DFT results

Task: estimate the r2SCAN meta-GGA result for Al₂Ba₃Ge₂ (0 1 3) (Immm) (top layer Ba, then Al).
Answer: surface energy σ 0.71 J/m^2

Task: estimate the r2SCAN meta-GGA result for PtLi₈O₆ (21̄1̄3) (R3̄) (top layer Li, then Li, Li and O).
Answer: surface energy σ 1.10 J/m^2

Q: What does r2SCAN+rVV10 give for the (102) surface of MgHg2CdTe4 (I-42m) (ending in MgHg2CdTe4 over MgHg2CdTe4)?
A: The surface energy σ is 0.33 J/m^2.

Task: estimate the r2SCAN meta-GGA result for ZrSe₂O₆ (0 0 1) (P2₁/c) (top layer Se (out of SeO), then O, O (out of SeO), O, Zr, O, SeO, O, O, SeO and O).
Answer: surface energy σ 0.30 J/m^2

Task: estimate the r2SCAN meta-GGA result for the (100) surface of Cu3(AsO4)2 (P-1) (ending in half a plane of Cu over O, O, Cu, O and As).
Answer: surface energy σ 0.65 J/m^2

Q: What does r2SCAN meta-GGA give for the (101) surface of W5Ge3 (I4/mcm) (ending in W over Ge)?
A: The surface energy σ is 1.56 J/m^2.

Task: estimate the r2SCAN meta-GGA result for Nb₁₆Ba₃O₂₃ (0 1 0) (Cmmm) (top layer BaO₅, then 2 Nb).
Answer: surface energy σ 0.83 J/m^2

Task: estimate the r2SCAN meta-GGA result for β-Mg₂₄Y₅ (1 1 0) (top layer 2 Mg, then YMg₂).
Answer: surface energy σ 0.85 J/m^2

Task: estimate the r2SCAN+rVV10 result for GdRbTe₄ (1 0 0) (P4/nbm) (top layer 2 Te, then RbGd).
Answer: surface energy σ 0.52 J/m^2

Task: estimate the r2SCAN meta-GGA result for Bi₂SrO₆ (101̄2) (P6₃/mcm) (top layer O, then O and Bi).
Answer: surface energy σ 0.78 J/m^2

Q: What does r2SCAN meta-GGA give for Ni₃Fe (101̄0) (P6₃/mmc) (top layer FeNi, then 2 Ni)?
A: The surface energy σ is 2.34 J/m^2.

Q: What does r2SCAN meta-GGA give for Mn₂NdSi₂ (1 0 1) (I4/mmm) (top layer a half layer of Nd, then Mn)?
A: The surface energy σ is 1.66 J/m^2.